Simulation summary

transition-state theory on rev-vdW-DF2//r2SCAN+rVV10 (no better than guessing on published processes) gives the initial uptake of (cyclopentadienyl)trimethoxohafnium with no inhibitor on bare Cu(111) as against amorphous Ta2O5 with 4.7 × 10¹⁴ OH/cm² (partial pressure of the precursor: 10 Pa) (remark: this method missed its lab check on sticking probabilities; first steps on ideal surfaces, not a film's selectivity; one patch of a glass that a learned potential made; the slab has a lower form; this approach missed its lab check on selectivity) a log10[uptake rate on Cu(111) / uptake rate on Ta2O5] at 150 °C of -7.6 and a log10[uptake rate on Cu(111) / uptake rate on Ta2O5] at 250 °C of -7.7.